{"compound": "B substituting for Si at the Σ5 (310)[001] symmetric tilt grain boundary in diamond-cubic Si", "system": "most stable site, charge -1, one solute atom per 0.94 nm²", "method": "r2SCAN", "remark": "no finite-size charge correction", "distance from the B solute to the nearest Si atom [Å]": 2.04, "Bader charge of the boron solute [e]": -1.71, "Voronoi volume VV of solute B [Å3]": 14.3}